## gas-phase TS for protolytic formation of W(NH2)4F2 from W(NH2)3F3 and NH3 with release of HF, on the singlet potential energy surface
ωB97X-D3(BJ) results
length of the W-F bond being cleaved: 2.51 Å
Mayer bond order of the scissile tungsten–fluorine bond: 0.30
length of the H-N bond being cleaved: 1.30 Å
Mayer bond order of the scissile hydrogen–nitrogen bond: 0.45
incipient W–N bond distance: 2.12 Å
W–N Mayer bond order (forming bond): 0.79

## product complex of the vapor-phase ligand redistribution WH3F3 + BH3 → WH4F2 + BH2F, 2S+1 = 1
ωB97X-D3(BJ) results
W-F bond length (bond that breaks during the reaction): 3.37 Å
bond order (Mayer) of the W–F bond broken on going from reactants to products: 0.02
B-H bond length (bond that breaks during the reaction): 1.35 Å
bond order (Mayer) of the B–H bond broken on going from reactants to products: 0.56
r(W–H) for the bond made in the reaction: 1.93 Å
W-H Mayer bond order (bond formed by the reaction): 0.32

## insertion WF6(g) + GeH2(g) → W(GeH2F)F5(g)
ωB97X-D3(BJ) results
reacting W-F bond length in reactant 1: 1.84 Å
Mayer's bond order for the reacting tungsten-fluorine bond in the first-listed reactant: 1.09
Hirshfeld stockholder charge of the first reactant's tungsten atom: 0.99 e